First-principles data

Compound; Case; Functional; Remark; Result
bare α-Al2O3(0001); "surface Al atom (bonded to 3 O, and to C of the adsorbate; 0.4 Å above the adsorbate-free surface's top heavy atom; one of 3 alike) beside intact adsorbed AlMe3, coverage 0.73 per nm²"; PBEsol ΔSCF on r²SCAN+rVV10 geometries; "its lab check passed, but had no case like this; at best metastable, as a reacted form is lower"; core-level Al 2p3/2 binding-energy shift (relative to the substrate's own line) 0.29 eV
bare RuAl(110); "surface Al atom (bonded to 6 Ru and 2 Al, and to O of the adsorbate; 0.1 Å above the adsorbate-free surface's top heavy atom) beside intact adsorbed hexafluoroacetylacetone (enol), coverage 1.00 per nm²"; RPBE ΔSCF on r²SCAN+rVV10 geometries; its lab check passed, but had no case like this; core-level Al 2p3/2 binding-energy shift (relative to the substrate's own line) 0.72 eV
pristine NiAl (110) facet; "surface Al atom (bonded to 6 Ni and 4 Al, and to Cl of the adsorbate; level with the adsorbate-free surface's top heavy atom; one of 2 alike) beside reacted SiH3Cl (split into SiH3 (on Ni) and Cl (on Al and Ni)), coverage 1.08 per nm²"; r²SCAN ΔSCF on r²SCAN+rVV10 geometries; "its lab check passed, but had no case like this; other products may be lower"; "core-level Al 2p3/2 binding-energy shift (relative to the substrate's own line) 0.32 eV; initial-state part of the Al 2p3/2 shift (relative to the substrate's own line) 0.54 eV; final-state (screening) part of the Al 2p3/2 shift (relative to the substrate's own line) -0.22 eV"